DFT results

Within LAK on r2SCAN geometries, an O atom (bonded to 1 In and 2 Zn; 2.76 Å from the defect) at an O vacancy holding one H (charge +1; as H on metal; the missing O was bonded to 1 Ga and 3 Zn; nearest metals Ga at 1.7 Å, Zn at 2.0 Å, Zn at 2.3 Å, Zn at 2.6 Å and Ga at 3.8 Å) in low-density non-crystalline InGaZnO4 (mass density 4.75 g/cm³) (remark: such values missed their lab check; a learned potential made the glass) is found to have a quadrupole coupling C_Q of ¹⁷O of 5.27 MHz.